| Compound | System | Functional | Remark | Initial-state Zn 1s binding-energy shift (relative to its element's mean in the defect-free film) [eV] | Initial-state Zn 1s binding-energy shift (relative to the same atom without the defect) [eV] |
|---|---|---|---|---|---|
| low-density non-crystalline InGaZnO4 (mass density 5.24 g/cm³) | Zn atom (bonded to 3 O; 3.14 Å from the defect) at an O vacancy (charge +2; the missing O was bonded to 2 Ga and 1 Zn; nearest metals Zn at 2.8 Å, Ga at 3.0 Å, Ga at 3.1 Å, Ga at 3.1 Å and Zn at 3.1 Å) | r²SCAN | not checked against measurements; a learned potential made the glass; includes a lasting rearrangement of the glass; without the cell's charged background, about 0.2 eV higher per unit of positive charge; with the core hole its sign may differ | 0.90 | 0.12 |